{"compound": "ordered Lu2Si1.5Ge0.5O7", "space_group": "Pm", "method": "HSE06", "calculated band-gap energy [eV]": 6.27}
{"compound": "ordered In0.5Ga0.5Sb", "space_group": "R3m", "method": "PBEsol", "remark": "without LO-TO splitting", "highest phonon wavenumber at q = 0 (without LO–TO splitting) [cm⁻¹]": 210}
{"compound": "alpha-SnSe", "space_group": "Pnma", "system": "+4.5% shear strain between [010] and [100]", "method": "r2SCAN+rVV10", "lowest Γ-point phonon frequency excluding acoustic modes (imaginary reported as negative) [cm⁻¹]": 31.47}
{"compound": "MgCuLa", "space_group": "P-62m", "method": "PBEsol", "heat of formation [eV/atom]": 0.06}
{"compound": "CsTl2InBr4", "space_group": "P2/m", "system": "on the lattice of RbTl2InBr4", "method": "DD-r2SCANH", "calculated direct gap E_g,dir [eV]": 3.514}
{"compound": "ordered Ca3Si0.5Ge0.5O", "space_group": "Imm2", "method": "SevenNet-0 (machine-learned potential)", "volume [Å³/atom]": 21.3}
{"compound": "Al1 La2 Si2", "space_group": "Immm", "method": "PET-OMAD-S (machine-learned potential)", "heat of formation [eV/atom]": -0.67}
{"compound": "Cd5HgS2Te4", "space_group": "P3m1", "method": "HISS", "calculated band-gap energy [eV]": 1.04}